When the (110) surface of Cs2RbSbCl6 in Fm-3m is calculated with band alignment (HSE06, as a correction to r2SCAN+rVV10) (remark: the crystal distorts in a learned potential), the margin for making hydrogen at pH 7 by HSE06 is 2.23 eV, the margin for making oxygen at pH 7 by HSE06 is 0.70 eV and the limiting margin for splitting neutral water by HSE06 at the most stable face is 0.70 eV.
When the (001) surface of CsMg4P3 in P4/mmm (atoms: as cut, against: water) is calculated with band alignment (HSE06, as a correction to r2SCAN+rVV10), the margin for making hydrogen at pH 7 by HSE06 is 4.13 eV, the margin for making oxygen at pH 7 by HSE06 is -3.33 eV and the limiting margin for splitting neutral water by HSE06 is -3.33 eV.